Formula; Symmetry; System; Functional; Result
N5Nb2Ta2Ti; C2/m; +0.5% (001) biaxial strain; DFT-PBE; "largest N–ligand distance in the first coordination shell 2.315 angstrom; lattice strain perpendicular to the (001) planes -0.369 %"
CN4Ti4V; Immm; -1.6% (001) biaxial strain; DFT (r2SCAN); "largest N–ligand distance in the first coordination shell 2.143 angstrom; lattice strain perpendicular to the (001) planes 1.002 %"
Mo3N4W; C2/m; +3% [010] uniaxial strain; DFT (r2SCAN); "largest N–ligand distance in the first coordination shell 2.220 angstrom; average lateral strain -0.718 %"
ZrTiNbN3; Imm2; +0.8% biaxial strain in the (001) plane; DFT-PBE; "largest N–ligand distance in the first coordination shell 2.278 angstrom; lattice strain perpendicular to the (001) planes -0.651 %"
AlN7Sc4Y2; Imm2; -; DFT-PBE; largest N–ligand distance in the first coordination shell 2.389 angstrom
Al2GaN3; Pm; +0.5% [010] uniaxial strain; DFT-PBE; "largest N–ligand distance in the first coordination shell 1.972 angstrom; average lateral strain -0.119 %"
Al3N8Ta3; Pm; +0.75% (001) biaxial strain; DFT-PBEsol; "largest N–ligand distance in the first coordination shell 2.184 angstrom; lattice strain perpendicular to the (001) planes -0.716 %"
Sc2InAlN4; Pmmm; -0.75% biaxial strain in the (001) plane; DFT-PBE; "largest N–ligand distance in the first coordination shell 2.365 angstrom; lattice strain perpendicular to the (001) planes 0.362 %"
InN4Sc2Y; Pmmm; +3% (100) biaxial strain; DFT-PBEsol; "largest N–ligand distance in the first coordination shell 2.406 angstrom; lattice strain perpendicular to the (100) planes -1.381 %"
N2NbV; Pmma; +1.5% (010) biaxial strain; DFT-PBE; "largest N–ligand distance in the first coordination shell 2.188 angstrom; lattice strain perpendicular to the (010) planes -0.838 %"
Ge4HfN8Si; C2/m; -2.25% [001] uniaxial strain; DFT-PBEsol; "largest N–ligand distance in the first coordination shell 2.112 angstrom; average lateral strain 0.503 %"
AlInN6Sc4; C2/m; +0.5% [010] uniaxial strain; DFT-PBEsol; "largest N–ligand distance in the first coordination shell 2.392 angstrom; average lateral strain -0.104 %"
AlIn3N2Sb2; Cmm2; P = 2 GPa; DFT (r2SCAN); "largest N–ligand distance in the first coordination shell 1.846 angstrom; volumetric strain -2.665 %"
TiNbMo2N4; Cm; at 3 GPa; DFT-PBEsol; "largest N–ligand distance in the first coordination shell 2.266 angstrom; volumetric strain -0.930 %"
N3NbTaZr; Imm2; +1.2% (001) biaxial strain; DFT (r2SCAN); "largest N–ligand distance in the first coordination shell 2.341 angstrom; lattice strain perpendicular to the (001) planes -1.433 %"
HfNTi; Cmmm; -; DFT (r2SCAN); largest N–ligand distance in the first coordination shell 2.215 angstrom
GaIn2N4Sc; Cmmm; +1.5% [001] uniaxial strain; DFT-PBE; "largest N–ligand distance in the first coordination shell 2.385 angstrom; average lateral strain -0.455 %"
HfZr2Ti3N6; Cm; +3% biaxial strain in the (001) plane; DFT (r2SCAN); "largest N–ligand distance in the first coordination shell 2.330 angstrom; lattice strain perpendicular to the (001) planes -1.534 %"
Zn6WTeN8; Pm; -2.4% uniaxial strain along [001]; DFT-PBEsol; "largest N–ligand distance in the first coordination shell 2.046 angstrom; average lateral strain 0.728 %"
Al2InN3; Cmc21; -; DFT-PBE; largest N–ligand distance in the first coordination shell 1.917 angstrom
orthorhombic zinc silicon nitride; -; -; DFT-PBE; largest N–ligand distance in the first coordination shell 1.765 angstrom
GaB5N4P2; Amm2; -; PBE+D3(BJ); largest N–ligand distance in the first coordination shell 1.591 angstrom
B2NP; C2/m; P = 0.5 GPa; PBE+D3(BJ); "largest N–ligand distance in the first coordination shell 1.548 angstrom; volumetric strain -1.643 %"
CN4Nb3Ti2; Immm; -1.2% (010) biaxial strain; DFT-PBEsol; "largest N–ligand distance in the first coordination shell 2.175 angstrom; lattice strain perpendicular to the (010) planes 0.413 %"